Computed values

Q: What does r2SCAN meta-GGA give for an O vacancy (charge +2) in amorphous In-Ga-O with In:Ga = 1:1 (remark: not checked against measurements; a learned potential made the glass; with the core hole its sign may differ; some sites aren't minima in HSE06; some sites include a lasting rearrangement of the glass)?
A: The 1σ spread over 38 sites of the initial-state O 1s core-level shift, site-averaged over O atoms within 4 Å of the defect, relative to those atoms without the defect is 0.15 eV.